Calculated properties

## YScZn4 (space group F-43m)
DFT-r2SCAN results
computed Eg: 0.00 eV

## ScIBr (space group P21/m)
DFT-HSE06 results
computed Eg: 0.65 eV

## tetragonal Ba2Pt4Sn3Sr (space group No. 115)
DFT-r2SCAN results
computed Eg: 0.00 eV

## C14H10Br2Cu2N4 (space group P21/c)
DFT-HSE06 results
computed Eg: 1.72 eV